ωB97M-V//PBE0-D3(BJ) predicts that the gas-phase reaction SiF2(CH3)2 → SiF(CH2)(CH3) + HF (remark: not checked against measurements) has an enthalpy change for the reaction at 298 K of 393.1 kJ/mol. CCSD(T)//ωB97X-D3(BJ) predicts that the gas-phase reaction HfI4 + Si(OH)(OSiH3)3 → Hf(OH)I3 + SiI(OSiH3)3 (second reactant: a molecular model of a lone silanol; surface modeled: silica) (remark: not checked against measurements) has a molar reaction enthalpy Δ_rH at T = 298 K of 35.5 kJ/mol. CCSD(T)//PBE0-D3(BJ) gives the gas-phase reaction LaCp3 + NH3 → LaCp2(NH2) + CpH (remark: not checked against measurements) a ΔH(298 K) of reaction of 130.9 kJ/mol. ωB97M-V//PBE0-D3(BJ) gives the gas-phase reaction cyclo[C(CH2CH3)(SiCl3)CHCHCHCH] → EtCp + SiCl3 (remark: not checked against measurements) an enthalpy change for the reaction at 298 K of 304.3 kJ/mol. ωB97M(2)//PBE0-D3(BJ) gives the gas-phase reaction InH2(hmds) → InH + SiMe3(NHSiMe3) (hmds: bis(trimethylsilyl)amido) (remark: not checked against measurements) a ΔH(298 K) of reaction of 36.1 kJ/mol. r2SCAN+rVV10//PBE0-D3(BJ) gives the gas-phase reaction CH3CH(CH3)NCHCH3 → CH3CHNCHCH3 + CH3 (remark: not checked against measurements) an enthalpy change for the reaction at 298 K of 274.5 kJ/mol. ωB97M-V//PBE0-D3(BJ) gives the gas-phase reaction Al(CH3CH(CH3)O)(N(CH3)2)2 → AlH(N(CH3)2)2 + CH3C(CH3)O (remark: not checked against measurements) an enthalpy change for the reaction at 298 K of 173.0 kJ/mol. CCSD(T)//ωB97X-D3(BJ) predicts that the homogeneous gas-phase silylation step NiCl2 + SiH4 → Ni(SiH3)Cl + HCl (remark: not checked against measurements; a large T1 diagnostic) has a molar reaction enthalpy Δ_rH at T = 298 K of 134.1 kJ/mol. PBE0-D3(BJ) gives the gas-phase reaction Al(iPr-amd)I2 → AlI2 + iPr-amd (iPr-amd: N,N'-diisopropylacetamidinate) (remark: not checked against measurements) an enthalpy change for the reaction at 298 K of 496.5 kJ/mol and a molar reaction entropy at 298 K, 1 bar of 210 J/(mol K). ωB97M(2)//PBE0-D3(BJ) gives the gas-phase reaction Te(OiPr)2 + NH3 → Te(NH2)(OiPr) + iPrOH (remark: not checked against measurements) a ΔH(298 K) of reaction of 15.4 kJ/mol. r2SCAN-D4//PBE0-D3(BJ) predicts that the gas-phase reaction BH2N(C(CH3)(NCH3))(CH3) → BHN(C(CH3)(NCH3))(CH3) + H (remark: not checked against measurements) has an enthalpy change for the reaction at 298 K of 343.3 kJ/mol. PBE0-D3(BJ) gives the gas-phase reaction Hf(NHtBu)(OMe)3 → Hf(NH2)(OMe)3 + Me2C=CH2 (remark: not checked against measurements) a ΔH(298 K) of reaction of 74.7 kJ/mol and a ΔS of reaction at T = 298 K and p = 1 bar of 201 J/(mol K). PW6B95-D3(BJ)//ωB97X-D3(BJ) gives the gas-phase ligand exchange MoH2Cp2 + Al(C2H5)3 → MoH(C2H5)Cp2 + AlH(C2H5)2 (remark: not checked against measurements) a molar reaction enthalpy Δ_rH at T = 298 K of 63.4 kJ/mol. optB88-vdW//PBE0-D3(BJ) gives the gas-phase reaction Al(CH3)Cl2 → AlCl2 + CH3 (remark: not checked against measurements) an enthalpy change for the reaction at 298 K of 327.0 kJ/mol. PW6B95-D3(BJ)//ωB97X-D3(BJ) gives the gas-phase reaction HfCp2Cl2 + HOSiH2OSiH2OH → Hf(OSiH2OSiH2OH)CpCl2 + CpH (second reactant: a molecular model of a pair of neighbouring silanols; surface modeled: silica) (remark: not checked against measurements) a molar reaction enthalpy Δ_rH at T = 298 K of -24.7 kJ/mol. ωB97M-V//PBE0-D3(BJ) gives the gas-phase reaction VBr4 + H2O → VBr3(OH) + HBr (remark: not checked against measurements) a ΔH(298 K) of reaction of 5.0 kJ/mol, a Gibbs energy change on reaction at 298 K and 1 bar of 0.0 kJ/mol, a Gibbs energy change on reaction at 500 K and 1 bar of -5 kJ/mol and a Gibbs energy change on reaction at 700 K and 1 bar of -11 kJ/mol. r2SCAN-D4//PBE0-D3(BJ) gives the gas-phase reaction Al(N(CH3)2)2(MeCp) → Al(N(CH3)2)2 + MeCp (remark: not checked against measurements) an enthalpy change for the reaction at 298 K of 290.2 kJ/mol. optB88-vdW//PBE0-D3(BJ) predicts that the gas-phase reaction Al(N(CH3)2)2Br → Al(N(CH3)2)(CH3N)Br + CH3 (remark: not checked against measurements) has an enthalpy change for the reaction at 298 K of 347.2 kJ/mol. PBE0-D3(BJ) gives the gas-phase reaction In(OtBu)3 + H2O → In(OH)(OtBu)2 + tBuOH (remark: not checked against measurements) a ΔH(298 K) of reaction of 7.5 kJ/mol and a ΔS of reaction at T = 298 K and p = 1 bar of 46 J/(mol K). CCSD(T)//PBE0-D3(BJ) gives the gas-phase reaction Bi(OiPr)3 + H2O → Bi(OH)(OiPr)2 + iPrOH (remark: not checked against measurements) a ΔH(298 K) of reaction of 10.3 kJ/mol. PBE0-D3(BJ) gives the gas-phase reaction ZrF4 + H2S → ZrF3(SH) + HF (remark: not checked against measurements) a ΔH(298 K) of reaction of 86.4 kJ/mol and a ΔS of reaction at T = 298 K and p = 1 bar of 19 J/(mol K). PW6B95-D3(BJ)//ωB97X-D3(BJ) predicts that the gas-phase reaction between MoO2Cl2 and SiF2 yielding the insertion product MoO2(SiClF2)Cl (remark: the same calculation in ωB97M-V missed its lab check on transition metals' reaction enthalpies; a species has a lower, rearranged form) has a molar reaction enthalpy Δ_rH at T = 298 K of -104.2 kJ/mol. PW6B95-D3(BJ)//ωB97X-D3(BJ) predicts that the formation of CoH(CH2CHCH2)Cl(CO)2 from Co(CH2CHCH2)(CO)2 and HCl by gas-phase oxidative addition (remark: the same calculation in ωB97M-V missed its lab check on transition metals' reaction enthalpies; a species has a lower, rearranged form; the path may end in a higher isomer of the product) has a molar reaction enthalpy Δ_rH at T = 298 K of -30.2 kJ/mol. PBE0-D3(BJ) predicts that the gas-phase reaction Y(OMe)3 → YH(OMe)2 + HCHO (remark: not checked against measurements) has a ΔH(298 K) of reaction of 273.5 kJ/mol and a ΔS of reaction at T = 298 K and p = 1 bar of 149 J/(mol K). PW6B95-D3(BJ)//ωB97X-D3(BJ) predicts that the gas-phase ligand exchange WOCl4 + SiH3N(CH3)2 → WO(N(CH3)2)Cl3 + SiH3Cl (remark: not checked against measurements) has a molar reaction enthalpy Δ_rH at T = 298 K of -65.0 kJ/mol. ωB97M-V//ωB97X-D3(BJ) gives the gas-phase silylation Al(CH3)3 + SiH4 → Al(SiH3)(CH3)2 + CH4 (remark: not checked against measurements) a molar reaction enthalpy Δ_rH at T = 298 K of 3.6 kJ/mol, a ΔG of reaction at 100 °C and 1 bar of -1.5 kJ/mol, a ΔG of reaction at 200 °C and 1 bar of -2.7 kJ/mol, a ΔG of reaction at 300 °C and 1 bar of -3.9 kJ/mol and a ΔG of reaction at 400 °C and 1 bar of -5.0 kJ/mol. CCSD(T)//PBE0-D3(BJ) gives the gas-phase reaction CH3C(CH3)NC(CH3)O → CH3C(CH3)NCO + CH3 an enthalpy change for the reaction at 298 K of 313.1 kJ/mol. PW6B95-D3(BJ)//ωB97X-D3(BJ) predicts that the gas-phase reaction Si(CH3)3(OCH3) + SiF(OSiH3)3 → SiF(CH3)3 + Si(OCH3)(OSiH3)3 (second reactant: a molecular model of a fluoride; surface modeled: silica) (remark: not checked against measurements) has a molar reaction enthalpy Δ_rH at T = 298 K of -11.7 kJ/mol. ωB97M-V//ωB97X-D3(BJ) predicts that the homogeneous gas-phase silylation step Al(CH3)3 + Si2H6 → Al(SiH3)(CH3)2 + SiH3CH3 (remark: not checked against measurements) has a molar reaction enthalpy Δ_rH at T = 298 K of 1.9 kJ/mol, a ΔG of reaction at 100 °C and 1 bar of -3.2 kJ/mol, a ΔG of reaction at 200 °C and 1 bar of -4.3 kJ/mol, a ΔG of reaction at 300 °C and 1 bar of -5.4 kJ/mol and a ΔG of reaction at 400 °C and 1 bar of -6.4 kJ/mol. r2SCAN+rVV10//PBE0-D3(BJ) predicts that the gas-phase reaction Al(Me-amd)(C2H5)2 → AlH(Me-amd)(C2H5) + C2H4 (Me-amd: N,N'-dimethylacetamidinate) (remark: the same calculation in ωB97M-V missed its lab check) has an enthalpy change for the reaction at 298 K of 127.2 kJ/mol. PBE0-D3(BJ) gives the gas-phase reaction Zr(NHiPr)(NMe2)3 → Zr(NH2)(NMe2)3 + propene (remark: not checked against measurements) a ΔH(298 K) of reaction of 80.6 kJ/mol and a ΔS of reaction at T = 298 K and p = 1 bar of 199 J/(mol K). RPBE//PBE0-D3(BJ) predicts that the gas-phase reaction AlHBr2 → AlBr2 + H (remark: not checked against measurements) has an enthalpy change for the reaction at 298 K of 311.2 kJ/mol.